DFT results

Q: What does RPBE//rev-vdW-DF2 give for an adlayer of SiH on Ni(111) (0.85 nm² cell) (remark: not checked against measurements; at best metastable in rev-vdW-DF2; lies above a mixture of thinner and denser layers in rev-vdW-DF2)?
A: The average formation energy per adsorbed species at 16.5 per square nanometre, relative to SiH4 and H2 in the gas phase is 0.02 eV.

Q: What does scalar-relativistic r2SCAN give for the cadmium–antimony neutral-atom pair in isolation (lowest electronic state found, spin-unrestricted)?
A: The difference between the numbers of majority- and minority-spin electrons at 0.9 Å is 1, the difference between the numbers of majority- and minority-spin electrons at 1 Å is 1, the difference between the numbers of majority- and minority-spin electrons at 1.1 Å is 1, the difference between the numbers of majority- and minority-spin electrons at 1.2 Å is 1, the difference between the numbers of majority- and minority-spin electrons at 1.3 Å is 1 and the difference between the numbers of majority- and minority-spin electrons at 1.4 Å is 1.

Q: What does HSE give for Zr_Mo+V_Se defect complex in free-standing 2H-MoSe2 single layer (remark: a lower bound, as the guest's own compounds aren't counted; not checked against measurements)?
A: The defect formation energy in the neutral charge state, Mo-rich limit, hcp Zr reference is 0.74 eV and the defect formation energy in the neutral charge state, Se-rich limit, hcp Zr reference is -0.42 eV.

Q: What does r2SCAN ΔSCF on r2SCAN+rVV10 geometries give for a surface Ru atom (bonded to H, O and 9 Ru; 1.1 Å below the adsorbate-free surface's top heavy atom) beside reacted GeH4 (split into GeH3 (on Ru) and H (on Ru)) on Ru(0001), with a quarter layer of O in hcp hollows (2×2) (coverage 0.99 per nm²) (remark: its lab check passed, but had no case like this; other products may be lower)?
A: The binding energy of the Ru 3d5/2 photoemission line (zero at the Fermi level, calibrated using one measured line) is 280.05 eV, the ruthenium 3d5/2 core-electron binding energy shift (ΔCEBE) from the same level in the substrate is 0.06 eV, the ΔBE_initial(Ru 3d5/2) vs. substrate peak is 0.14 eV and the Ru 3d5/2 XPS shift due to final-state effects, measured from the substrate's own peak is -0.08 eV.

Task: estimate the r²SCAN result for near-interface oxygen vacancy in a-HfO2/a-Al2O3 (0.1 Å into the amorphous Al2O3 from interface 1, total charge +1, reaction: H in the O vacancy → the vacancy + H on a nearby anion) (remark: one path at one site in one model; not checked against measurements).
Answer: Ea,fwd 2.44 eV, reverse barrier 0.19 eV and energy of reaction (final minus initial state) 2.26 eV

Task: estimate the r2SCAN on r2SCAN+rVV10 geometries result for the reaction Si-O + NH3 → Si-NH2 + H-O of one molecule with one Si-O bond in amorphous SiO2 (at one 1.63 Å bond picked for a low transition state, with the attacked Si bonded to 4 O, and the leaving O to 2 Si at an angle of 143° to the bond) (remark: not checked against measurements; a learned potential made the glass; other bonds change too).
Answer: pre-reactive complex energy relative to the separated reactants (free molecule and empty glass) -0.39 eV

Task: estimate the scalar-relativistic ωB97M-V result for the helium–bromine neutral-atom pair in isolation (lowest electronic state found, classical scattering by the repulsive part of the potential, by centre-of-mass energy) (remark: not checked against measurements).
Answer: transport cross section at 100 eV 1.46 Å², transport cross section at 300 eV 0.713 Å², transport cross section at 1000 eV 0.263 Å² and transport cross section at 3000 eV 0.0938 Å²

Q: What does r2SCAN on r2SCAN+rVV10 geometries give for a free-standing (110) slab of tetragonal (P42/nmc) HfO2 with 6 cation layers (indexed on a 3.6 × 3.6 × 5.2 Å cell, with 1 × (O replaced by 2 Cl) on each face per 26 Å² cell) (remark: not checked against measurements; the film left that phase as it relaxed, and what it became depends on the search; the bare film was held to its symmetry)?
A: The reaction energy ΔEr of the pristine film with HCl, releasing H2O, per O replaced by 2 Cl (negative if favourable) is -2.028 eV.

Task: estimate the scalar-relativistic ωB97M-V result for an isolated pair of neutral Be and In atoms (lowest electronic state found, relative to the separate atoms) (remark: not checked against measurements).
Answer: E_int at R = 1.5 Å 6.663 eV, E_int at R = 1.6 Å 4.669 eV, E_int at R = 1.8 Å 2.181 eV, E_int at R = 2 Å 0.694 eV, E_int at R = 2.2 Å -0.014 eV and E_int at R = 2.4 Å -0.301 eV

Q: What does r²SCAN give for a Zn atom (bonded to 4 O; 3.92 Å from the defect) at an O vacancy holding one H (charge +1; as H on metal; the missing O was bonded to 1 In, 1 Ga and 1 Zn; nearest metals Ga at 1.6 Å, In at 2.1 Å, Zn at 2.4 Å, Zn at 3.2 Å and Zn at 3.3 Å) in non-crystalline In–Ga–Zn oxide with [In]:[Ga]:[Zn] = 1:1:2 (remark: such values missed their lab check; a learned potential made the glass; the sign means little, as η is near 1)?
A: The ⁶⁷Zn quadrupolar coupling constant C_Q is -10.7 MHz and the EFG asymmetry parameter η is 0.90.

Task: estimate the r2SCAN+rVV10 result for P42/nmc tetragonal Hf0.5Zr0.5O2, Lu on 6.25% of cation sites, compensating O vacancies on 1.56% of O sites (clamped to the polar phase's (001) plane at 0% biaxial strain, in its own lowest orientation, one quasi-random Hf15Zr15Lu2O63 cell) (remark: not checked against measurements; the tetragonal cell is distorted, and is tetragonal only on average).
Answer: shortest lattice parameter of the pseudocubic cell 5.051 Å, length of the middle pseudocubic axis 5.088 Å and max(apc, bpc, cpc) 5.255 Å

Q: What does RPBE//rev-vdW-DF2 give for the reaction AlH2(EtCp)* → AlH2* + (EtCp)* on Al/Ni-terminated NiAl(110) (remark: the saddle has no imaginary mode on a rigid slab; the barrier may be far too high, as the path may not begin at the reactant's lowest pose; DFT didn't follow the whole path; the saddle is mainly another motion than the bond's breaking)?
A: The activation barrier relative to the adsorbed reactant is 1.30 eV and the transition-state energy referenced to the vapor-phase reactant is 0.06 eV.

Q: What does RPBE//r2SCAN+rVV10 give for amorphous Al2O3 with OH (rearranged, 5.4 HF adsorbed per nm²) (1.11 nm² cell) (remark: a rebuilt layer, which a real surface needn't reach; one patch of a glass that a learned potential made)?
A: The ΔE_vac vs. the unmodified surface (referenced to the potential deep in the slab) is 0.49 eV.

Task: estimate the HSE06 on r2SCAN geometries result for an In atom (bonded to 6 O; to 5 O without the defect; 3.51 Å from the defect) at an O vacancy (charge +2; the missing O was bonded to 2 In, 1 Ga and 1 Zn; nearest metals In at 2.0 Å, Zn at 2.1 Å, Ga at 2.3 Å, In at 2.8 Å and In at 2.8 Å) in amorphous InGaZnO4 generated with a cooling rate of 3 K/ps (remark: such values missed their lab check, which had only other elements; a learned potential made the glass; includes a lasting rearrangement of the glass).
Answer: ¹¹⁵In quadrupolar coupling constant C_Q 240 MHz

Task: estimate the harmonic transition-state theory on r2SCAN+rVV10//rev-vdW-DF2 result for the reaction NH2* + O* → NH* + OH* on N/Ti-terminated TiN(100) (remark: the same calculation in rev-vdW-DF2 missed its lab check on barriers).
Answer: common logarithm of the rate constant of the forward reaction in s⁻¹ per site, at 200 °C and unit coverages 6.3, common logarithm of the rate constant of the forward reaction in s⁻¹ per site, at 300 °C and unit coverages 7.3, common logarithm of the rate constant of the forward reaction in s⁻¹ per site, at 400 °C and unit coverages 8.0 and base-10 logarithm of the per-site reverse rate constant in s⁻¹ at 300 °C and unit coverages 12.5

Task: estimate the r2SCAN with HSE06 band edges + a hydrogenic model with r2SCAN's band mass result for As on a lattice site (As_Ge) in Ge (remark: an unsure finite-size correction; spin-orbit coupling matters here, and is left out; too shallow, from the light mass at Γ; not converged with the cell's size; this method missed its lab check).
Answer: E(+/0) - E_VBM 0.76 eV and E_CBM - E(+/0) 0.00 eV
As measured, Ge (Fd-3m) has a defect level below the conduction band of 0.013 eV (for As, shallow donor). As measured, Ge (diamond, Fd-3m) has a defect level below the conduction band of 0.014 eV (for As, donor).

Q: What does rev-vdW-DF2 give for C2H6 on the (111) surface of molybdenum?
A: The maximum C-H bond length within the adsorbate is 1.12 Å and the C–C bond length in the adsorbate is 1.52 Å.

Q: What does r2SCAN molecular dynamics give for the N PKA in hexagonal AlN (space group P63mc) (wurtzite structure, bonded to 4 Al, 192-atom cell at 0 K, kicked about 3° off the line of one of its bonds, away from that neighbour, 68° from pointing at a bonded neighbour, 106° from the c axis, on a line that passes 1.4 Å from the N atom 4.1 Å ahead, one trajectory after a recoil of 22.6 eV)?
A: The time to peak potential energy is 86.1 fs, the distance between the recoiling atom and its original site at the time of maximum PE is 4.96 Å, the minimum Al–Al pair separation r_min attained in the simulation box is 2.74 Å, the shortest Al-N interatomic distance in the supercell during the trajectory is 1.57 Å and the minimum N–N pair separation r_min attained in the simulation box is 1.31 Å.

Q: What does HSE give for a doubly H-occupied O vacancy in amorphous indium gallium oxide (In/Ga = 2/1) (Fermi level at the conduction band minimum, against ½O2 and ½H2) (remark: a learned potential made the glass; not checked against measurements)?
A: The standard deviation of the formation energy over sites, charge state +2 is 0.41 eV and the standard deviation of the formation energy over sites, charge state 0 is 0.16 eV.

Task: estimate the PBE0-D3(BJ)//ωB97X-D3(BJ) result for the gas-phase dissociation Zn(iBu) → Zn + iBu (remark: not checked against measurements).
Answer: bond dissociation energy D_0 0.56 eV

Task: estimate the rev-vdW-DF2 result for Ta(HI)NI adsorbed on N-terminated ε-TaN(10-11) (remark: this method missed its lab check; some starts fell apart, so it may be short-lived).
Answer: formation energy relative to Ta(s), HI(g), NH3(g) and H2(g) -3.87 eV

Task: estimate the r²SCAN result for a free-standing [100] NW (diameter 0.64 nm) of orthorhombic NiSi (space group Pnma) (14 atoms per repeat, as Ni7Si7).
Answer: N_broken/N_bulk for bonds no longer than 2.72 Å in the ideal cut 33 % and proportion of under-coordinated atoms in the unrelaxed, as-cut geometry 93 %

Task: estimate the r2SCAN+rVV10 result for perovskite-type BaTiO3 in which calcium replaces 2 of the barium atoms in 8 formula units (one quasi-random cell, stress-free, space group P4mm, pseudocubic axes a ≤ b ≤ c) (remark: not checked against measurements; the perovskite cell's tilts and polarity may come from its cation order).
Answer: average M–X–M angle between connected octahedra 172.3 °

Task: estimate the rev-vdW-DF2//r2SCAN+rVV10 result for the removal of one surface atom as SO(g) on single-layer MoS2 sheet with 2.9 sulfur atoms removed per square nanometer and 2 O put in place of each (1.40 nm² cell) (remark: not checked against measurements; a rebuilt layer, which a real surface needn't reach; an upper bound; its electronic state is in doubt; this coverage is unstable against its neighbours, or a lower structure was missed).
Answer: energy required for removal at the least strongly held site found, any ligands being taken from the surface 1.19 eV

Q: What does ωB97M-V without VV10//ωB97X-D3(BJ) give for gaseous Ir(CO)(NH3) (name: ammine(carbonyl)iridium) (remark: not checked against measurements)?
A: The orientationally averaged static electronic polarizability is 10.8 Å³.

Task: estimate the r²SCAN result for polar orthorhombic (Pca21) HfO2 with La on 3.12% of the cation sites and Nb on 3.12% of the cation sites (stress-free, one quasi-random Hf30LaNbO64 cell, single domain, axis 1 the long one and 3 along the polarization as counted from fluorite) (remark: not checked against measurements).
Answer: elastic modulus C11 354 GPa, elastic modulus C22 404 GPa, elastic modulus C33 392 GPa, elastic modulus C23 132 GPa, elastic modulus C13 103 GPa and elastic modulus C12 138 GPa

Q: What does r2SCAN+rVV10 give for a (001) TiO2/ZrO2 SL (anatase) (2 and 2 cation planes in turn, stress-free, space group P21/m, the ideal anatase cell's axes a ≤ b) (remark: this method missed its lab check)?
A: The soft-mode frequency (E ∥ a) is 51 1/cm, the soft-mode frequency (E ∥ b) is 168 1/cm, the soft-mode frequency along the c axis is 303 1/cm, the soft-mode fraction of the ionic dielectric constant along a is 0.19, the b-axis soft-mode contribution normalized to the b-axis ionic dielectric constant is 0.11 and the Δε_soft/ε_ion along c is 0.10.

Q: What does a collision-limit estimate on PBE0-D3(BJ) give for the gas-phase reaction BiMe2F → BiMe2 + F (remark: not checked against measurements)?
A: The log10 of the upper-bound first-order rate constant (s⁻¹) in the high-pressure limit at 200 °C is -28.6, the log10 of the upper-bound first-order rate constant (s⁻¹) in the high-pressure limit at 300 °C is -20.7 and the log10 of the upper-bound first-order rate constant (s⁻¹) in the high-pressure limit at 400 °C is -15.2.

Q: What does RPBE//r2SCAN+rVV10 give for the reaction GeH4(g) + Cl* → H* + GeH3Cl(g) (exchange with a surface group; the two bonds swap partners) at a surface Si atom on Cl-covered Si(111) (1.15 nm² cell) (remark: not checked against measurements)?
A: The adsorption energy before reaction (negative if bound) is 0.07 eV, the ΔE_rxn from the separated reactants to the separated products is -0.07 eV, the energy of the adsorbed products relative to the separated reactants, before desorption is 0.03 eV and the desorption energy of the gaseous product is -0.10 eV.

Q: What does r²SCAN give for a Zn atom (bonded to 5 O; 3.90 Å from the defect) at an O vacancy holding one H (charge -1; as H on metal; the missing O was bonded to 3 In; nearest metals In at 1.8 Å, In at 2.0 Å, In at 2.5 Å, Zn at 2.6 Å and In at 3.6 Å) in non-crystalline In–Ga–Zn oxide with [In]:[Ga]:[Zn] = 3:1:1 (remark: not checked against measurements; a learned potential made the glass; metals trap two of the electrons, and in HSE06 such forms are almost never as stable as charge +1; without the cell's charged background, about 0.2 eV higher per unit of positive charge; with the core hole its sign may differ)?
A: The initial-state Zn 1s binding energy relative to the average for zinc in the defect-free film is 0.13 eV and the defect-induced initial-state shift in the Zn 1s binding energy of the same atom is -0.01 eV.

Task: estimate the one-shot HSE06 on r2SCAN+rVV10 orbitals and geometries result for an unsupported (011) nanosheet comprising 8 cationic layers of orthorhombic Pca21-ZrO2 (polar axis c, 1×2 cell, with 3 × (OH⁻ added on the positive face and H⁺ added on the negative face) per 76 Å² cell) (remark: not checked against measurements).
Answer: relative energy of the parent bulk polymorph, referenced to bulk monoclinic P21/c 62.4 meV per cation

Q: What does transition-state theory with Eckart tunneling on PBE0-D3(BJ)//ωB97X-D3(BJ) give for the gas-phase protolysis Rh(cod)Cp + HCl → Rh(cod)Cl + CpH (cod: 1,5-cyclooctadiene) (remark: the same calculation in ωB97M-V missed its lab check on rates)?
A: The log10 of the high-pressure-limit rate constant (cm³ molecule⁻¹ s⁻¹) at 100 °C is -24.1, the log10 of the high-pressure-limit rate constant (cm³ molecule⁻¹ s⁻¹) at 200 °C is -21.9, the log10 of the high-pressure-limit rate constant (cm³ molecule⁻¹ s⁻¹) at 300 °C is -20.5 and the log10 of the high-pressure-limit rate constant (cm³ molecule⁻¹ s⁻¹) at 400 °C is -19.4.